DFT results

La3Pd2Au3 (110) surface [Cmcm], 7.7 Å thick by PET-OMAD-S (machine-learned potential) -> surface energy 1.1 J/m²
C3Se2Cl4 [P2_1/m], neutral Se monovacancy, 36-atom supercell, referenced to the pure elements by r2SCAN-L (remark: doubtful: it includes the strain energy of another functional's geometry) -> defect formation energy 1.8 eV